2H-NbSe₂ by r2SCAN => density ρ 5.91 g/cc, decomposition energy (negative if stable) -57 meV/atom, energy of cohesion 4.84 eV atom⁻¹, N(E_F) 0.29 per eV per atom [measured: density = 6.3 g/cm³ (hexagonal, 298 K)]
monoclinic GdB₃O₆ [Cc] by r2SCAN => magnetic moment 0.0 μB per atom